DFT results

We ran HSE06+D3 on Al1 Cd1 Cl4 (P-1) and found that its formation energy is -1.47 eV per atom.
When Na2Ba2UO2S4 (P-1) is calculated with HSE06, the computed band gap is 2.56 eV.
We ran LDA on CeP5 (P21/m) and found that its TDDFT absorption depth at 30.4 nm is 76.4 nm, its TDDFT absorption depth at 58.4 nm is 18.0 nm, its TDDFT reflectance at 30.4 nm is 0.48 %, its TDDFT reflectance at 58.4 nm is 7.4 % and its absorption length ratio L_abs(30.4 nm)/L_abs(58.4 nm) is 4.2.
When Al1 Ga1 P2 (R3m) is calculated with r²SCAN with independent particles and HSE06's gap, where absorption reaches 1 per μm (remark: by direct transitions alone, 0.57 eV above the indirect gap), the E(α = 1 μm⁻¹) is 2.82 eV.
We ran GGA-PBEsol on LiTiO2 (I41/amd) and found that its average volume per atom is 8.5 Å3/atom.
We ran PET-OMAD, anharmonic (SCPH), on a structure that the potential relaxed and DFT didn't on GeSi (P63mc) (temperature: 300) and found that its lowest static mode wavenumber in the superlattice at room temperature from SCPH using a machine-learned force field is 38 cm⁻¹, its lowest cell-doubling ω_static (SCPH, 300 K, MLIP) is 38 cm⁻¹, its anharmonicity measure σ including zero-point motion at room temperature from SCPH with a machine-learned potential is 0.17, its vibrational free energy F_vib at room temperature (SCPH, ML potential) is 6.6 meV per atom, its minimum T with no imaginary phonon modes (SCPH + MLIP) is 0.0 K and its anharmonicity score at room temperature for classical nuclei from SCPH with an ML potential is 0.16.
We ran AMSET (r²SCAN's bands fitted to HSE06's, with spin-orbit coupling) on Ga2Al4O9 (C2/c) (temperature: 300, bands: hse06, carriers: holes, doping: 19) and found that its Seebeck coefficient calculated with AMSET at room temperature and a hole concentration of 10¹⁹ cm⁻³ is 393 uV/K, its maximum p-type power factor at room temperature from AMSET is 20.8 μW/(cm K²) and its p-type zT_max at room temperature for an assumed κ_lat is 0.35.
When Cl4 O1 Rb1 Ta1 (P4) is calculated with PBEsol, for one domain at 0 K, the magnitude of d_33 along [001] is 33.4 pC/N.
When Au3 Rb1 Se2 (P-3m1) is calculated with r²SCAN+rVV10, the density ρ is 8.29 g/cm3, the energy relative to competing phases is 24 meV per atom and the cohesive energy (E_coh) is 3.38 eV per atom.
We ran HSE06 on enargite-type copper selenophosphate and found that its magnetic moment is 0.00 Bohr magnetons per atom.
We ran the Bethe-Salpeter equation (on r²SCAN's bands) on strontium dialuminate (C2/c) (gap: G0W0) and found that its Bethe-Salpeter binding energy E_b of the first singlet exciton is 0.718 eV, its E(first bright exciton) − E(S_1) is 0.000 meV, its E(first non-dark singlet) − E(S_1) is 0.000 meV, its total oscillator strength density of the lowest-lying bright exciton is 0.27 per nm³, its polarization-maximized oscillator strength of the lowest bright excitonic transition is 0.8 per nm³ and its energy of the lowest singlet exciton relative to the lowest triplet is 56.6 meV.
When C1 Cl2 N1 S1 Sc1 (P-1) is calculated with r²SCAN+D4, the lowest optic-mode frequency ω_opt,min is 60 cm⁻¹, the maximum zone-center phonon frequency with LO-TO splitting is 2180 cm⁻¹, the total width of the hyperbolic bands is 232 cm⁻¹ and the wavenumber of the lowest infrared-active vibration is 124 cm⁻¹.
When Ba2 Bi1 La1 O6 (C2/m) is calculated with HSE06, the computed band gap is 3.66 eV. In the lab, it shows an optical gap of 1.77 eV (monoclinic double perovskite, powder, diffuse reflectance).
When As1 S3 Y4 (I4/mmm) is calculated with r²SCAN, the average volume per atom is 22.0 Å3/atom.
We ran PBEsol, from the optical spectrum on Li1 Mo1 O3 (Pnma) (wavelength: 633, thickness: 10) and found that its intraband plasma frequency is 4.79 eV.
When silver selenite (P31m) is calculated with r²SCAN (remark: or more), the maximum eigenvalue of the hole effective-mass tensor is 50 m0.